{"formula": "manganese", "sg": "#229", "xc": "PBE", "remark": "not the ground state", "N(E) within ~0.2 eV of E_F [states/eV per atom]": 2.057, "Fermi velocity averaged over the Fermi surface [10⁵ m/s]": 2.616, "spin polarisation near the Fermi level [%]": 52.02, "elastic constant C11 [GPa]": 265.6, "elastic constant C12 [GPa]": 241.8, "elastic constant C44 [GPa]": 140.1}
{"formula": "Co2NCl", "sg": "#156", "xc": "PBEsol", "N(E) within ~0.2 eV of E_F [states/eV per atom]": 0.979, "Fermi velocity averaged over the Fermi surface [10⁵ m/s]": 1.459, "spin polarisation near the Fermi level [%]": -37.63, "highest spin magnetic moment among all atomic sites [μ_B]": 1.601}
{"formula": "rock-salt HfN", "sg": "Fm-3m", "xc": "optB88-vdW", "N(E) within ~0.2 eV of E_F [states/eV per atom]": 0.300}
{"formula": "PbTi2HfO6", "sg": "#155", "xc": "PBE", "N(E) within ~0.2 eV of E_F [states/eV per atom]": 0.447, "spin polarisation near the Fermi level [%]": 52.88, "highest spin magnetic moment among all atomic sites [μ_B]": 0.674}
{"formula": "hcp copper", "sg": "#194", "case": "-0.8% biaxial strain in the (0001) plane", "xc": "PBEsol", "N(E) within ~0.2 eV of E_F [states/eV per atom]": 0.322, "Fermi velocity averaged over the Fermi surface [10⁵ m/s]": 10.05, "E_strain [meV atom⁻¹]": 1.790, "average in-plane stress (tensile positive) [GPa]": -2.667}
{"formula": "Ti2SiGe", "sg": "#47", "case": "+1.5% shear strain between [010] and [001]", "xc": "LDA", "N(E) within ~0.2 eV of E_F [states/eV per atom]": 0.558, "E_strain [meV atom⁻¹]": -0.355, "shear stress [GPa]": -0.451}
{"formula": "Li2FeTe2", "sg": "#115", "xc": "r2SCAN", "remark": "not the ground state", "N(E) within ~0.2 eV of E_F [states/eV per atom]": 0.180, "spin polarisation near the Fermi level [%]": -99.46, "highest spin magnetic moment among all atomic sites [μ_B]": 3.479}
{"formula": "MnVP2", "sg": "Pmn21", "case": "-1% uniaxial strain along [100]", "xc": "PBEsol", "N(E) within ~0.2 eV of E_F [states/eV per atom]": 0.759, "E_strain [meV atom⁻¹]": 0.806, "tension-positive uniaxial stress [GPa]": -1.969}
{"formula": "NiZnInSb", "sg": "#156", "case": "+1.5% biaxial strain in the (0001) plane", "xc": "PBEsol", "N(E) within ~0.2 eV of E_F [states/eV per atom]": 0.402, "Fermi velocity averaged over the Fermi surface [10⁵ m/s]": 7.549, "E_strain [meV atom⁻¹]": 4.626, "average in-plane stress (tensile positive) [GPa]": 2.403}
{"formula": "Hf2SeTe3", "sg": "#156", "case": "on the lattice of W2SeTe3", "xc": "LDA", "N(E) within ~0.2 eV of E_F [states/eV per atom]": 0.814}
{"formula": "HfSnS2Te2", "case": "two-dimensional structure", "xc": "PBE", "N(E) within ~0.2 eV of E_F [states/eV per atom]": 0.249}
{"formula": "BaCaCd4Sb4", "sg": "#10", "xc": "PBE", "N(E) within ~0.2 eV of E_F [states/eV per atom]": 0.030}